We ran rev-vdW-DF2 on LaCuAl3 (space group I4mm, #107) and found that its E_f is -0.50 eV per atom. When CdZnS2 (space group P3m1, #156) is calculated with PET-OMat-S (machine-learned potential), the cell volume per atom is 23.1 Å³/atom. We ran LDA on Cd4SSeTe2 (space group Pm, #6) (+2.4% (001) biaxial strain) and found that its calculated Eg is 0.00 eV. When K3Cd2Cl7 (space group I4/mmm, #139) is calculated with MACE-MPA-0 (machine-learned potential), the cell volume per atom is 30.5 Å³/atom. We ran PBEsol on EuSn3 (space group Pm-3m, #221) (remark: not the ground state; without LO-TO splitting) and found that its top zone-centre optical mode is 136 cm-1. We ran r²SCAN+rVV10 on Cd2InN (space group Cmcm, #63) and found that its N(E) within ~0.2 eV of EF is 0.233 states/eV per atom. When TiPtSi4 (space group R-3m, #166) is calculated with PBEsol, the N(E) within ~0.2 eV of EF is 0.354 states/eV per atom. When a two-dimensional crystal of Hf2S3Se (uniaxial strain of +3% in the sheet plane, transverse to the shortest primitive vector, no Poisson relaxation) is calculated with PBE, the electron affinity is 5.01 eV. When CuCo7 (space group P4/mmm, #123) is calculated with LDA, the N(E) within ~0.2 eV of EF is 1.199 states/eV per atom, the spin polarisation near the Fermi level is -70.53 % and the highest spin moment of any atom is 1.646 μ_B. We ran HSE06@PBE on NaInTe2 (space group I4/mcm, #140) (under 2 GPa) and found that its calculated Eg is 1.23 eV. When CdSCl (space group P21/m, #11) is calculated with PBE+D3(BJ), the E_f is -0.75 eV per atom. We ran EAM (force field) on CuAl7 (space group Cmmm, #65) and found that its cell volume per atom is 16.0 Å³/atom. When SiSn (space group P63mc, #186) is calculated with PBE+SOC, the calculated lowest direct band-gap energy E_dir is 0.156 eV. When BaSnF4 (space group P4/nmm) (-0.8% biaxial strain in the (001) plane) is calculated with PBE+D3(BJ), the strain along the (001) plane normal is 1.025 %. We ran r2SCAN on K2AuPCl6 (space group Fm-3m) and found that its N(E) within ~0.2 eV of EF is 0.068 states/eV per atom. When chalcopyrite zinc germanium diarsenide (-0.5% (110) biaxial strain) is calculated with PBE+D3(BJ), the elastic strain energy is 0.455 meV per atom and the avg. in-plane stress (+ = tension) is -0.647 GPa.